monoclinic Li₄Sr₃SnSiN₆ in Cm, No. 8 by r2SCAN -> mean distance d_avg of the 4 nearest atoms from the Si site 1.793 Å